DFT results

GGA-PBEsol predicts that URh2Ge2 in P4/nmm (remark: not the ground state) has a cell volume per atom of 17.1 A^3/atom.
GLLB-SC gives an ultrathin sheet of Hf3TiS2Se6 in No. 5 (2 layers thick) a theoretical energy band gap of 0.80 eV.
GGA-PBEsol predicts that Pd2Pt6Si in Immm has a formation enthalpy of -0.18 eV atom⁻¹.
r²SCAN predicts that a neutral P vacancy in Ta5Ni4P4 in P-1 (26-atom cell) has a mean radial displacement of the defect's first coordination shell (positive outward) of -0.078 Å and a maximum host-atom displacement of 0.094 Å.
HSE06 predicts that the (110) face of TiVRuSn in No. 216 (thickness t = 8.9 Å) (remark: doubtful: it includes the strain energy of another functional's geometry) has a surface energy γ of 2.12 J m-2.
r²SCAN gives Se_O in BaCu2O2 in No. 141 (1 out of 12) an a of 5.760 Å, a lattice constant c of 10.32 Å, an average distance from the impurity site to the 2 nearest atoms of 2.248 Å and a relative variation of the volume per atom of 3.889 %.
SG4 predicts that a (100)-oriented slab of AuCu2Zn (roughly 8 angstroms thick) has a work function Φ of 4.48 eV.
r²SCAN predicts that V_Se⁰ in KScSeTe in No. 160 (28-site supercell) has a mean radial displacement of the defect's first coordination shell (positive outward) of 0.245 Å and a maximum host-atom displacement of 0.249 Å.
HSE03 predicts that Ag_Zn in ZnInGa3 in No. 1 (1 out of 5) has a mean density of states in a window of roughly ±0.4 eV centred on EF of 0.312 states/eV per atom.
r²SCAN predicts that Cd_Al in ZnAl2O4 spinel in No. 227 (1 out of 16) has an a of 8.135 Å, an average distance from the impurity site to the 6 nearest atoms of 2.173 Å and a relative variation of the volume per atom of 2.082 %.
r²SCAN gives a neutral Ga vacancy in In3Ga2N5 in Imm2 (30-atom cell, from the pure elements) a ΔEf of 7.46 eV.
r²SCAN predicts that La3AuS6 in No. 2 (remark: doubtful) has a mh* (harmonic average over directions) of 1.002 mₑ.
GAM gives a neutral Ga-on-Y antisite (next to 1 O) in Y4AuGaO in P21/m (28-atom cell) a mean density of states in a window of roughly ±0.4 eV centred on EF of 0.586 states/eV per atom.
r²SCAN+SOC predicts that HfNb3WC5 in R3m has a mean density of states in a window of roughly ±0.4 eV centred on EF of 0.314 states/eV per atom.
GGA-PBEsol gives Ca3Zn3Cd in Imm2 a cell volume per atom of 24.4 A^3/atom.
GGA-PBEsol gives a (001)-oriented slab of RuFeIr3 (≈10-Å-thick layer with the outermost Ir substituted by Co, indices in the ordered crystal's lattice basis) a mean density of states in a window of roughly ±0.2 eV centred on EF of 1.423 states/eV per atom, a near-EF spin polarization of -3.50 % and a highest spin magnetic moment among all atomic sites of 1.875 μ_B.